Calculated properties

1. amorphous In-Ga-Zn-O (In:Ga:Zn = 1:2:1), O atom (bonded to 1 In and 2 Ga; 2.84 Å from the defect) at interstitial H (charge -1; as H on metal; nearest metals Ga at 1.6 Å, Zn at 2.2 Å, Zn at 2.6 Å, Ga at 3.1 Å and Ga at 3.2 Å): DFT-r2SCAN (remark: such values missed their lab check; a learned potential made the glass; usually not the lowest form at this charge; includes a lasting rearrangement of the glass) quadrupole coupling C_Q of ¹⁷O 5.07 MHz, field-gradient asymmetry η 0.65
2. ZrSiO4 (I41/amd), vacancy of O next to interstitial H, charge 0, spin 1/2, about Cs symmetry, nucleus: Zr with 7 O at 2.14 to 2.29 Å, with the most spin: DD-PBE0 on HSE06 geometries (remark: this charge is never the stable one) net spin on the atom (in its Voronoi cell) 0.478 electrons